Calculated properties

formula, system, method, remark, magnitude of the difference between its faces' vacuum levels [eV]
antipolar Pbca Hf0.5Zr0.5O2 (100) slab in vacuum (6 cation layers), "indexed on a 10.0 × 5.2 × 5.1 Å cell, Hf and Zr in alternate planes, with 1 HCl taken up on each face per 27 Å² cell", PBEsol on r2SCAN+rVV10 geometries, not checked against measurements; sensitive to the arrangement of H, 0.00
antipolar Pbca ZrO2 (001) slab in vacuum (6 cation layers), "indexed on a 10.1 × 5.3 × 5.1 Å cell, with 2 × (O replaced by NH) on each face per 53 Å² cell", PBEsol on r2SCAN+rVV10 geometries, not checked against measurements; sensitive to the arrangement of H, 0.00